* gaseous MoO(OMe)⁺, triplet, cation of: methoxooxomolybdenum: ωB97X-D3(BJ) min. Mo-O distance (centre to ligand) 1.630 Å, center-to-ligand d_max(Mo–O) 1.815 Å, O–Mo–O valence angle 130 deg
* ruthenium metal in P63/mmc, interstitial H-H pair, supercell of 96 sites, d(H–H) = 4.25 Å, no host neighbors in common, CN(H–Ru) = 6 each: r²SCAN (remark: not checked against measurements) Eb (positive if bound) 0.006 eV
* lithium- and phosphorus-codoped wurtzite GaN, with 12.5% and 12.5% of cation sites occupied, respectively, fully relaxed, single Ga36Li6P6N48 SQS: HSE (remark: not checked against measurements) piezoelectrically stiffened longitudinal sound velocity along the c axis 7.50 km s⁻¹
* amorphous InGaZnO4 generated with a cooling rate of 3 K/ps, Zn atom (bonded to 4 O at 1.94 to 2.05 Å), pristine structure from quench run 8: LAK on r2SCAN geometries (remark: such values missed their lab check; a learned potential made the glass) ⁶⁷Zn NMR quadrupolar coupling parameter C_Q 19.2 MHz
* gas-phase dissociative ionization e⁻ + Zr(NEtMe)3 → Zr(NEtMe)2⁺ (rearranged) + NEtMe + 2 e⁻: PBE0-D3(BJ)//ωB97X-D3(BJ) (remark: not checked against measurements) 0 K thermochemical limit for the reaction 8.73 eV
* otherwise H-covered Si(001)-2×1, reaction SiCl3* + H* → SiCl2* + HCl(g) (elimination from an adsorbed fragment; the group's Cl leaves with the other site's H) at neighbouring atoms of two dimers in one row (Si-SiCl3 and Si-H), 2.36 nm² cell: r2SCAN+rVV10 zero-point energy correction to the activation energy -0.13 eV
* uncovered (111) face of rhodium, C atom (in C2H5Ga; bonded to 2 H, C and Ga) of reacted GaEt3 (split into C2H5Ga (on Rh) and 2 × C2H5 (on Rh)), coverage 1.01 × 10¹⁴ cm⁻²: PBEsol ΔSCF on r2SCAN+rVV10 geometries (remark: its lab check passed, but had no case like this; other products may be lower) C 1s XPS peak position on a Fermi-referenced binding-energy scale calibrated with one measured line 283.98 eV
* amorphous Al2O3 on amorphous In3GaZn2O8, Zn atom (bonded to 4 O at 1.90 to 2.29 Å; 2.2 Å from the defect's centre; 3.3 Å into the amorphous In3GaZn2O8 from the interface) at an O vacancy (charge +2; 2.8 Å into the amorphous In3GaZn2O8 from the interface) in a stack: PBEsol ΔSCF on HSE06 geometries (remark: atoms' shifts narrowly missed their lab check; one small model of the interface; includes a wider rearrangement of the stack; atoms move off their sites) EB(Zn 2p, with defect) − EB(Zn 2p, same atom without defect) 0.91 eV, initial-state contribution to the Zn 2p core-level shift relative to the same atom without the defect 0.96 eV, contribution of final-state screening to the zinc 2p XPS shift compared with the same atom without the defect -0.05 eV
* clean (110) facet of W, reaction HfCp(OMe)3 → Hf(C5H5)(OMe)2* + OMe* (HfCp(OMe)3 = (cyclopentadienyl)trimethoxohafnium) at a full inhibitor layer of acetylacetone (enol) (bound by Hacac → C5H7O2* + ½ H2; 2.7 per nm²), lateral cell area: 1.48 nm²: rev-vdW-DF2//r2SCAN+rVV10 (remark: not checked against measurements) ETS relative to the separated reactants 2.00 eV, activation energy from the adsorbed state 2.54 eV, TS energy on the inhibited surface relative to that on the uninhibited surface, each at its best site 4.77 eV, ΔE_rxn (separated reactants → adsorbed products) 0.69 eV
* the aqueous cleavage of the Ga-N bond of Ga(OH)2(H2O)-NHGa(OH)2(H2O) (a cluster model of GaN) by Cl⁻, 3 further explicit waters, etchant at 1 mol/L, a path on which the metal first binds the new group: r2SCAN-D4/SMD//B3LYP-D4 (remark: this method missed its lab check; includes the metal's uptake of water; the metal may hold too few waters; forms with a further bridge, which can be much lower, were left out) reactant-complex free energy at 25 °C, referenced to the free reactants -7.2 kJ mol⁻¹, ΔG of the intermediate vs. separated reactants (bond intact, new ligand other than H2O on the metal, 25 °C) -18.6 kJ mol⁻¹, Gibbs energy at 25 °C of the second transition state, where the gallium–nitrogen bond breaks, referenced to infinitely separated reactants 34.1 kJ mol⁻¹, relative free energy of the product complex (PC) at 25 °C, with the sum of the isolated reactants set to zero -32.9 kJ mol⁻¹
* Cu adatom on Ru(2 ML)/Cu(111), pseudomorphic: GGA-PBEsol (remark: probably depends on the cell's size; the added element's arrangement is assumed) d_min(adatom–Ru) at the saddle point of the lowest-energy hopping path 2.43 Å, elevation above the unadsorbed surface's outermost atom at the activated state of the easiest hop 1.99 Å, Bader charge at the transition state of the lowest-barrier hop 0.09 e, Hirshfeld spin moment (absolute value) of the diffusing adatom at the top of the lowest hopping barrier 0.00 Bohr magnetons
* HfO2 (amorphous, 6.7 OH/nm²) with the adsorbate from Ru(dmbd)(CO)3 → Ru(dmbd)(CO)2* + CO, reaction Ru(dmbd)(CO)2* + H2 → Ru(dmbd)(CO)(H2)* + CO, lateral cell area: 1.19 nm²: ωB97M-V//r2SCAN+rVV10 (remark: not checked against measurements; a higher saddle may lie on the way; one patch of a glass that a learned potential made; the ligand could probably leave far faster unaided; the precursor's own reaction is doubtful; the saddle covers only part of the step) activation energy from the adsorbed state 1.30 eV, ETS relative to the separated reactants 1.21 eV
* SiO2 on Si(001) under 1.5% biaxial tension, interstitial H (charge +1; 0.4 Å into the amorphous SiO2 from the interface; nearest its centre are H at 0.0 Å, Si at 1.5 Å and O at 2.4 Å) in a stack: PBEsol on HSE06 geometries (remark: atoms' shifts narrowly missed their lab check; one small model of the interface; includes a wider rearrangement of the stack) defect-induced O 1s BE shift in the initial-state approximation (one atom, 3.6 Å from the defect center) 0.25 eV
* gaseous tBu, name: tert-butyl radical: binary-encounter-Bethe (BEB) theory on Hartree-Fock orbitals with an ωB97M-V threshold maximum total electron-impact ionization cross section 11.0 Å²
* hydroxylated α-cristobalite SiO2(101) (single silanols, 4.9 OH/nm²), C atom (in CF2; bonded to 2 F, and to O and Si of the surface) of reacted CF2 (turned into CHF2O (with OH from the slab, on Si)), coverage 0.61 × 10¹⁴ cm⁻²: r2SCAN ΔSCF on r2SCAN+rVV10 geometries (remark: its lab check passed, but had no case like this; other products may be lower) EB(C 1s) (adsorbate-free surface E_vac = 0, calibrated to one experimental line) 296.00 eV
* cubic perovskite strontium titanium oxide, F_{O}: r²SCAN net atomic charge of F from Bader analysis, defect charge state +1 -0.84 e
* polar Pca2₁ phase of Hf0.5Zr0.5O2 with 3.12 cat.% Ca and compensating vacancies on 1.56% of O sites, (001)-oriented film at 0% epitaxial strain, biaxial, one Zr16Hf15CaO63 special quasirandom structure, uniform switching through the t-phase: GGA-PBEsol (remark: not checked against measurements) ferroelectric switching barrier 48.0 meV per formula unit, energy difference between the reversed and initial states at fixed dopant positions 15.7 meV per formula unit, half of the polarisation reversal 2P_s along the c-axis 49.6 μC/cm2
* reaction [Ag(H2O)5]⁺ + C3H3N2⁻ ⇌ [Ag(C3H4N2)(OH)] + 4 H2O in aqueous solution, ligand, in any protonation state: imidazole: ωB97M-V/C-PCM//B3LYP-D4 with no outer waters (remark: the same calculation in ωB97M-V/SMD missed its lab check; a structure keeps a stray imaginary mode) common logarithm of the equilibrium binding constant at 25 °C 13.4
* hafnium monocarbide in Fm-3m, cation-centered coherent twin boundary (CTB) on (111): LDA on r2SCAN geometries (remark: not checked against measurements) fault energy per unit area 831 mJ/m²
* (0001) surface of β-Si3N4 bearing 6.0 NH2 and 6.0 NH per square nanometer, band of the symmetric N-H stretch of weakly hydrogen-bonded NH2 bonded to Si (2 modes per cell) at the reacting site after the step N-H* + Hf(MeCp)2Me(OMe) → N-Hf(MeCp)2(OMe)* + CH4, lateral cell size 1.5 nm²: GGA-PBEsol (remark: such values missed their lab check in r2SCAN+rVV10; the product may have lower forms) intensity-weighted mean harmonic frequency 3374 cm-1
* regular Hf atom (as a self-trapping site) near the interface of amorphous HfO2 on amorphous SiO2, 6-coordinated site (all O) in amorphous HfO2, 1.7 Å away from interface 1: HSE (remark: one site in one model; this method missed its lab check) Fermi-contact term A_iso for Hf-177, atom of highest spin density, q = -1 105.1 MHz
* dissociative electron ionisation of an isolated HfCl2(NH2)2 molecule giving neutral HfCl(NH2)2, Cl⁺ and 2 outgoing electrons: PBE0-D3(BJ)//ωB97X-D3(BJ) (remark: not checked against measurements) 0 K thermochemical limit for the reaction 18.28 eV
* I/Al(110) with 13.3 I atoms nm⁻² adsorbed on the originally clean surface, lateral cell area of 0.90 nm²: rev-vdW-DF2//r2SCAN+rVV10 (remark: a rebuilt layer, which a real surface needn't reach; r2SCAN+rVV10 missed its lab check on level shifts) φ 4.20 eV, ΔWF vs. unmodified surface -0.06 eV
* amorphous oxide with a metal composition of In:Ga:Zn = 1:1:2, In atom (bonded to 5 O and 1 H; to 5 O without the defect; 2.22 Å from the defect) at an O vacancy holding one H (charge +1; as H on metal; the missing O was bonded to 1 In, 1 Ga and 2 Zn; nearest metals Zn at 1.9 Å, Ga at 1.9 Å, In at 2.2 Å, Zn at 2.4 Å and In at 3.4 Å): r²SCAN (remark: such values missed their lab check, which had only other elements; a learned potential made the glass) ¹¹⁵In quadrupolar coupling constant C_Q 300 MHz, electric-field-gradient (EFG) asymmetry η 0.66
* *MoOCl2 → *MoOCl + *Cl over Mo(111): rev-vdW-DF2 (remark: this method puts whole depositions too far uphill) reaction energy E_rxn, non-interacting separate adsorbates -0.14 eV
* hydrogenated amorphous carbon (a-C:H) with 36% H (modelled as C96H54), one H2O molecule, at one cell's bottleneck, in a ring of 17 C atoms, centred 1.56 Å from the nearest atom of the undisturbed glass, closest contact O to H 1.92 Å: r2SCAN+rVV10 (remark: not checked against measurements; the glass is a bond-switching model; for the intact gas, which may also react with the glass) ETS − E_gas for permeation (TS: highest point of the easiest path through the glass, gas: free-gas reference state) 1.04 eV, energy barrier for diffusion along the easiest path through the glass (highest point minus lowest-energy site) 1.62 eV, zero-point contribution to the permeation barrier 0.10 eV
* Ce-doped o-HfO2 (Pca2₁) at 12.5% of the cation sites, with the dopants layered in successive adjacent cation planes perpendicular to a, zero stress, Hf28Ce4O64 supercell, single domain, axis 1 ∥ long axis, axis 3 ∥ P (fluorite reference): GGA-PBEsol (remark: not checked against measurements) elastic modulus C44 86 GPa, elastic modulus C55 83 GPa, elastic modulus C66 119 GPa
* monoclinic zirconium oxide: HSE06 (partly with r2SCAN force constants) (remark: the longest shear waves are probably too slow) speed of sound of the slow TA branch averaged over all directions 3.72 km s⁻¹, direction-averaged vFT 4.47 km s⁻¹
* a-Al2O3 slab with 7.2 surface OH per nm², reaction Mo(CO)6 → Mo(CO)5* + CO at a full inhibitor layer of methanethiol (bound by MeSH + OH* → CH3S* + H2O; 4.5 per nm²), less one molecule per cell,, lateral cell area: 1.11 nm²: r2SCAN+rVV10 (remark: not checked against measurements; from a constrained structure, not a true saddle; one patch of a glass that a learned potential made; the slab has a lower form) ETS relative to the separated reactants 1.67 eV, activation energy from the adsorbed state 2.38 eV
* Ga9Ni13 in C2/m, crystal structure from r²SCAN, cell edges b, c, a in order of increasing length: LAK ⟨vF⟩ 3.28 ×10⁵ m/s
* F replacing O in the Ru(0001) / a-SiO2 / Ru(0001) stack with 1.1 O atoms per nm² in excess, site in the amorphous SiO2 film with 2 Si bonds, 10.4 Å from the electrode's outermost plane at interface 1, 10.5×10¹³ cm⁻²: r²SCAN (remark: one site in one model; the defect moves or rebonds away from this site; another charge is nearly as low) defect charge state in electronic equilibrium with the electrode 0.00 e, change in the electrode's Bader electron count caused by the defect -0.01, Bader charge on F -0.88 e, minimum bond length at the F atom (F–Si bond) 1.57 Å
* *CH3CH2C → *CH3CHC + *H over Ir(111): optB88-vdW//rev-vdW-DF2 (remark: the same calculation in rev-vdW-DF2 missed its lab check) activation energy from the adsorbed reactant 0.89 eV